DFT results

According to GGA-PBEsol, the tetragonal Hf2Ni(100) surface (I4/mcm) (9.5 Å thick film) has an E_vac − E_F of 3.4 eV.
According to r²SCAN+D3(BJ)-ATM, the monoclinic In4HgTe3(110) surface (P2/c) (11.1 Å thick film) has an E_vac − E_F of 4.5 eV.